Simulation summary

| Compound | System | Theory | Remark | Result |
|---|---|---|---|---|
| amorphous In-Ga-Zn-O (In:Ga:Zn = 3:2:1) | metal with the most spin at an O vacancy holding one H (charge 0; with one electron trapped on metals) | HSE06 on r2SCAN geometries | not checked against measurements; a learned potential made the glass; this method's Ga and In couplings were 30 to 70% too small in two measured radicals; the isotropic part lacks core polarization; such forms are almost never the stable ones; most sites may ionize in a larger cell | isotropic ¹¹⁵In hyperfine coupling (mean over 4 sites where that is In) 3810 MHz; isotropic ¹¹⁵In HFCC (minimum over 4 sites with In as that atom) 2266 MHz; maximum isotropic ¹¹⁵In hyperfine coupling constant among 4 sites where that atom is In 5352 MHz; scatter (1σ) of the isotropic ¹¹⁵In hyperfine coupling (over 4 sites where that is In) 1586 MHz |
| hydroxylated α-cristobalite SiO2(101) (single silanols, 4.9 OH/nm²) | N atom (in Cl3H3MoN2; bonded to H, N and Mo) of the adsorbed product of the step O-MoCl4* + N2H4 → O-MoCl3(NHNH2)* + HCl (earlier: MoCl5 binds at O-H and loses Cl as HCl), coverage = 0.61/nm2 | r2SCAN ΔSCF on r2SCAN+rVV10 geometries | its lab check passed, but had no case like this; the product may have lower forms | N 1s core-electron binding energy (CEBE) from the adsorbate-free substrate's vacuum level on a scale anchored to one measured line 405.82 eV |